{"formula": "polar orthorhombic (Pca21) Hf0.5Zr0.5O2 with Sr on 6.25% of the cation sites and W on 6.25% of the cation sites", "case": "stress-free, one quasi-random Hf14Zr14Sr2W2O64 cell", "xc": "r2SCAN", "remark": "not checked against measurements", "⟨ε∞⟩": 4.93}
{"formula": "O vacancy near the Si(001)/nitrided SiO₂ interface", "case": "d = 4.0 Å into a-SiO₂ from interface 1, 2 Si nearest neighbors, EF − EV(Si) = 0, O₂-molecule chemical potential", "xc": "HISS", "remark": "one site in one model; not checked against measurements", "formation energy, charge state +2 [eV]": 7.15, "formation energy, charge state +1 [eV]": 7.51, "formation energy, charge state 0 [eV]": 5.95}